The (111) facet of antifluorite potassium hexachloroplatinate (17.3 Å thick film) was studied in GGA-PBE, where its mean distance to the nearest neighbour equals 2.589 Å, its distance between the film's outermost nuclei equals 14.28 Å and its shortest distance between two atoms equals 2.343 Å.